First-principles data

hexagonal YAg3Si2O7 (10-10) (P6_3/m) by DFT (r2SCAN) → ionisation energy 6.22 eV
BiMgTeI3 (P3m1), interstitial H by the study of a defect (r2SCAN+rVV10, against HSE06's band edges) → defect formation energy (DFE) with E_F at the center of the band gap, under defect-favoring growth conditions 2.01 eV
orthorhombic ScAl3O6 (scandium aluminum oxide) (Pna2_1) by hybrid DFT (HSE06) → calculated E_gap 6.98 eV
Sr5Sn2P6 (Pbam), (110) surface by DFT (r2SCAN) → E_vac − E_F 3.59 eV
Sc16Pt7Ge8 (P1), interstitial H by DFT (r2SCAN) → binding energy of a single interstitial H atom 0.71 eV, volume change on inserting one H atom -6.9 Å³, change in the cell's net magnetic moment due to a single hydrogen interstitial 0.00 μ_B
tetragonal iron monoboride (001) (I4_1/amd) by DFT (r2SCAN) → specific surface energy 2.43 J m-2
monoclinic TaTe2I2 (C2/m) by optB86b-vdW → net magnetization 0.00 μB per atom
AcAl2 (P6/mmm), (11-22) surface by DFT (r2SCAN) → E_vac − E_F 3.50 eV
Ca6Bi2S9 (C2/c) by r2SCAN+rVV10 → volume per atom 24.4 Å^3/atom
orthorhombic Rb2CuVTe4 (rubidium copper vanadium telluride) (Fddd), (012)-oriented surface by r2SCAN+rVV10 → specific surface energy 0.26 J m-2
trigonal BaZrTeO6 (P312), neutral V_O center, O-rich by DFT (r2SCAN) → defect formation enthalpy ΔH_f 3.22 eV
cubic Sr4Ga6O13 (strontium gallium oxide) (I-43m) by hybrid DFT (HSE06) → enthalpy of formation -2.33 eV/atom